Simulation summary

r2SCAN predicts that Y3Mg3PtZn2 (space group P-62m, No. 189) has a spectral reflectance R(λ) at 450 nm of 45 %, a spectral reflectance R(λ) at 550 nm of 66 %, a spectral reflectance R(λ) at 633 nm of 65 % and a spectral reflectance R(λ) at 650 nm of 64 %.
r2SCAN gives Sc3Mg3Pt2 (space group P-62m, No. 189) (remark: metallic, and in good metals electrons carry most of the heat) a carrier thermal conductivity at room temperature according to the Wiedemann–Franz law of 20 W/(m K), a bulk-to-shear modulus ratio of 3.17, a longitudinal speed of sound of 4.43 km s⁻¹, a shear-wave speed c_s of 2.09 km s⁻¹, an average acoustic velocity of 2.35 km s⁻¹, a Debye temp. of 256 K and a κ_min of 0.64 W/(m K).
r2SCAN predicts that SrCa12Zn6 (space group Im-3, No. 204) has a free-carrier plasma frequency of 2.06 eV, a √⟨v_F²⟩ of 2.70 ×10⁵ m/s and a λ × ρ_0 of 33.8 ×10⁻¹⁶ Ω m².
r2SCAN with spin–orbit coupling gives Cd3AsCl3 (space group Pnma, No. 62) an E_g (r2SCAN+SOC) of 1.98 eV.
r2SCAN gives CaPd3Au2 (space group P6/mmm) a second-order elastic constant C11 of 170 GPa, a second-order elastic constant C12 of 85.4 GPa, a second-order elastic constant C13 of 84.9 GPa, a second-order elastic constant C33 of 253 GPa and a second-order elastic constant C44 of 40.7 GPa.
r2SCAN gives Sr3MgZn8 (space group R3m, No. 160) a free-carrier plasma frequency of 4.32 eV, a √⟨v_F²⟩ of 5.73 ×10⁵ m/s, a λ × ρ_0 of 16.2 ×10⁻¹⁶ Ω m², a lowest plasma frequency ω_p of 4.03 eV, a largest principal value of ω_p of 4.46 eV and a best-axis ρλ of 15.0 ×10⁻¹⁶ Ω m².
r2SCAN predicts that BaUTiO6 (space group P2_1/c, No. 14) has a minimum titanium–oxygen bond distance d_min of 1.71 angstrom, a minimum uranium–oxygen bond distance d_min of 1.85 angstrom and a minimum barium–oxygen bond distance d_min of 2.67 angstrom.
r2SCAN gives Ca4P6O19 (space group P-1, No. 2) a bulk-to-shear modulus ratio of 2.14, a longitudinal speed of sound of 6.20 km s⁻¹, a shear-wave speed c_s of 3.33 km s⁻¹, an average acoustic velocity of 3.72 km s⁻¹, a Debye temp. of 472 K and a κ_min of 1.3 W/(m K).
r2SCAN gives Ni5P (space group C2/m, No. 12) a Ni 3d projected DOS at the Fermi level (states/eV per Ni atom) of 0.97 and a P 3p projected DOS at the Fermi level (states/eV per P atom) of 0.25.
r2SCAN predicts that BaPdTlPb (space group Cmc21) has a real dielectric function ε_1(633 nm) of 2.0 and an imaginary dielectric function ε_2(633 nm) of 17.
r2SCAN+rVV10 predicts that the 121Sb Mössbauer spectrum of LaYSbTe (space group R3m, No. 160) has a Sb IS vs. InSb of 1.44 mm/s, a Sb quadrupole coupling constant of -0.61 mm/s, a zz component of the Sb electric-field-gradient tensor in its principal axis system of 1.38 ×10²¹ V/m² and a Sb quadrupolar asymmetry parameter η_Q of 0.00.
r2SCAN+U gives CaCu3Mn2Ru2O12 (space group C2/m, No. 12) a resistivity–mean free path product along the worst axis of 91.1 ×10⁻¹⁶ Ω m² and a transport spin polarisation of 100 %.